the reaction Ta(CH3O)2* + H* → Ta(CH3O)* + CH3OH* on Al-terminated Al3Ta(110) / rev-vdW-DF2 (remark: the saddle is only one stage's, and another may be higher; DFT didn't follow the whole path) / Ta-O bond length in the transition state (breaking bond) 3.18 Å / O-H bond length in the transition state (forming bond) 0.99 Å / transition-state imaginary-mode wavenumber with immobile slab atoms, sign dropped 74 cm⁻¹ / net adsorbate charge at the transition state from Bader analysis -0.29 e / ZPE difference between transition state and initial state 0.12 eV